r2SCAN+U predicts that RuTa2O6 (space group P4_2/mnm, No. 136) has a volume per atom of 11.6 Å^3/atom.

r2SCAN+rVV10 predicts that Sc3ZrN4 (space group Cmmm) has a volume per atom of 11.5 Å^3/atom.

r2SCAN meta-GGA predicts that Ta10PdAu9N8 (space group Pmm2) has a volume per atom of 13.6 Å^3/atom.

r2SCAN meta-GGA predicts that Y3IrGe2 (space group Cmcm) has a volume per atom of 22.4 Å^3/atom.